## RhAl in Pm-3m, S at a vacancy trap on the Al sublattice, S coordinated by 8 Rh and 5 Al
DFT (r2SCAN) results
Bader charge on S: -0.53 e
Bader atomic volume of sulfur: 14.1 Å3